Simulation summary

r2SCAN+rVV10 gives a loss peak (mostly the wag of CH2 bonded to C and three Ru) in the infrared difference spectrum (after less before, reacting groups only, field normal to the surface, 20 cm-1 line width) of the step Et* → CH2=CH2* + H* (earlier: Et is adsorbed alone) on clean Ru(0001) (1.0 nm² cell) (remark: not checked against measurements; the product may have lower forms) an I_IR lost per cell (one line of equal height) of 1.9 km/mol.
r2SCAN+rVV10 gives the reaction Hf* + F* + Sn(acac)2(g) → Hf(acac)* + SnF(acac)(g) at a top Hf atom (originally bonded to 6 F; already out on the surface, 6.3 Å from its lattice site) on fluorinated m-HfO₂(-111) with 18.3 F/nm² (in a rebuilt form of the surface, 1.31 nm² cell) (remark: not checked against measurements; the surface has many rebuilt forms, and lower ones may exist; the surface is metastable, as it has a lower form) a ligand uptake energy (negative = exothermic) of -1.29 eV.